* hydroxylated α-cristobalite SiO2(101) (single silanols, 4.9 OH/nm²), band of the O-H stretch of OH bonded to Ga and Hf (one mode per cell) at the reacting site after the step Hf-O-H* + GaMe3 → Hf-O-GaMe2* + CH4 (earlier: HfCl4 binds at O-H and loses Cl as HCl, then H2O replaces the grafted group's Cl with OH, releasing HCl (three times)), 1.6 nm² cell: GGA-PBEsol (remark: such values missed their lab check in r2SCAN+rVV10; the product may have lower forms) harmonic normal-mode frequency 3761 cm⁻¹